First-principles data

r2SCAN gives a (100)-oriented surface of Hf-Ti-Cu compound HfTiCu3 in P4/nmm (film thickness 9.5 Å) a work function Φ of 3.87 eV.
HSE06 gives InGa2AlSb4 (indium gallium aluminum antimonide) in Amm2 a calculated maximum bandgap in the neighbourhood of the Fermi energy of 0.729 eV and a calculated occupied-unoccupied gap of 0.729 eV.
PBEsol gives a neutral Ag-on-Cu antisite (site 2 of 2) in AgCu2BiF8 in I-4 (24-atom cell) a total magnetization of the cell of 2.005 μB and a largest on-site spin moment of 0.660 μB.
r2SCAN gives tellurium replacing sulfur (Te_{S}) in La8P3NS3 in R-3m (substitution level 1/6) a D(E) averaged from about 0.4 eV below to about 0.4 eV above E_F of 0.606 states/eV per atom.